Compound, Symmetry, Theory, Orientationally averaged effective hole mass (harmonic average) [m_0]
orthorhombic Sc3Ga2Al3P8, Cmm2, LDA, 1.490